Computed values

ordered Sn0.25Si0.75O2 [C2, No. 5]
functional: WC
mean electron effective mass: 0.83 m_e

Zn2PI [P3m1, No. 156]
functional: LDA
mean electron effective mass: 0.18 m_e

ZrO2 [P42/nmc, No. 137], +2.4% uniaxial strain along [110]
functional: LDA
mean electron effective mass: 0.71 m_e

Ba2CaTi3O9 [Amm2, No. 38], +0.75% biaxial strain in the (001) plane
functional: PBE
mean electron effective mass: 0.85 m_e

Sc3Al2N5 [C2/m]
functional: PBE
mean electron effective mass: 0.33 m_e

ScPbAsBr2 [P-6m2, No. 187]
functional: r2SCAN+rVV10
remark: doubtful
mean electron effective mass: 0.39 m_e

4H-SiC, +1.6% biaxial strain in the (11-20) plane
functional: PBEsol
mean electron effective mass: 0.35 m_e
measured: unstrained SiC (4H, P63mc): electron mass 0.36 m_e (300 K)

Ca2NF [P-3m1, No. 164]
functional: LAK
mean electron effective mass: 0.37 m_e

ordered Ga0.25Al0.75As0.25Sb0.75 [Cm, No. 8], +1% biaxial strain in the (100) plane
functional: PBE+D3(BJ)
mean electron effective mass: 0.05 m_e

ordered Ga0.5Al0.5P [P3m1, No. 156], +1.2% biaxial strain in the (11-20) plane
functional: PBE
remark: doubtful
mean electron effective mass: 0.30 m_e

ordered Ga0.75Al0.25N [Pm, No. 6], at 20 GPa
functional: GLLB-SC
mean electron effective mass: 0.27 m_e

ordered Ga0.125Al0.875P [Pm, No. 6], +2% uniaxial strain along [010], other dimensions held
functional: r²SCAN
mean electron effective mass: 0.32 m_e

KLaZr2Se6 [P4/mmm, No. 123]
functional: r²SCAN
remark: doubtful: the gap is so narrow that the bands may be inverted
mean electron effective mass: 0.25 m_e

ordered Ba0.5Sr0.5TiO3 [P4/mmm, No. 123], +0.5% uniaxial strain along [001]
functional: PBEsol
mean electron effective mass: 0.56 m_e

Sr2HfZrO6 [Pmm2], at 9 GPa
functional: r²SCAN
remark: doubtful
mean electron effective mass: 0.50 m_e

BaPbZr2O6 [Pmm2], +0.8% uniaxial strain along [001]
functional: LAK
mean electron effective mass: 0.71 m_e

GeSb2O6 [P-31m]
functional: PBEsol
mean electron effective mass: 0.47 m_e

ordered AlAs0.5Sb0.5 [P3m1, No. 156], +2% uniaxial strain along [0001], other dimensions held
functional: r²SCAN
mean electron effective mass: 0.11 m_e

ordered Sn0.25Si0.25Ge0.5 [I-42d, No. 122], +1.5% biaxial strain in the (001) plane
functional: PBE
remark: doubtful: the gap is so narrow that the bands may be inverted
mean electron effective mass: 0.02 m_e

CuGaAsCl [I212121, No. 24]
functional: PBE+D3(BJ)
mean electron effective mass: 0.10 m_e

PtSe2, sheet, +2.4% uniaxial strain in its plane, at right angles to a shortest lattice vector, other dimensions held
functional: PW91
remark: doubtful
mean electron effective mass: 0.29 m_e

CuMnO2 [P-1, No. 2], at 1.5 GPa
functional: r²SCAN
mean electron effective mass: 1.00 m_e

monoclinic CsH2PO4 [P21/m, No. 11], +3.38% shear strain between [001] and [010]
functional: LDA
mean electron effective mass: 0.46 m_e

K2SnCl6 [P21/c]
functional: r²SCAN
mean electron effective mass: 0.77 m_e